| crystal | symmetry | system | functional | remark | theoretical part of the gap that surface states fill [eV] | theoretical reach of filled surface states into the gap [eV] | theoretical reach of empty surface states into the gap [eV] |
|---|---|---|---|---|---|---|---|
| monoclinic Si(SO4)2 | #14 | - | a search for surface states (r2SCAN) | - | 0.72 | 0.72 | 0.00 |
| monoclinic strontium metaborate | #14 | face: (1 0 0) | a search for surface states (r2SCAN) | - | 2.98 | 1.32 | 1.67 |
| cubic ZrTe3O8 | #206 | - | a search for surface states (r2SCAN) | may differ on a face or cut of like energy; a learned potential puts a cut that couldn't be used 0.10 J/m² lower; the crystal distorts in a learned potential | 1.00 | 0.73 | 0.26 |
| β-tellurium trioxide | - | - | a search for surface states (r2SCAN+rVV10) | may differ on a face or cut of like energy | 1.33 | 1.33 | 0.00 |
| MgInAlP2Se | Pc | - | a search for surface states (r2SCAN+rVV10) | - | 0.01 | 0.01 | 0.00 |
| BaMgO2 | P3121 | face: (1 0 0) | a search for surface states (r2SCAN) | may differ on a face or cut of like energy | 1.58 | 0.59 | 0.99 |
| Ca3Pb4Se7 | R3 | - | a search for surface states (r2SCAN+rVV10) | - | 0.00 | 0.00 | 0.00 |
| Ca3Al2As2P2 | C2/c | - | a search for surface states (r2SCAN) | - | 0.00 | 0.00 | 0.00 |
| BeGeN2 | Pmc21 | - | a search for surface states (r2SCAN) | - | 0.04 | 0.00 | 0.04 |
| tetragonal cadmium silicon phosphide | #122 | - | a search for surface states (r2SCAN) | may differ on a face or cut of like energy | 0.35 | 0.00 | 0.35 |
| monoclinic Ga2Ge2O7 | #14 | - | a search for surface states (r2SCAN) | - | 0.30 | 0.30 | 0.00 |
| zinc blende beryllium selenide | #216 | - | a search for surface states (r2SCAN) | - | 0.29 | 0.00 | 0.29 |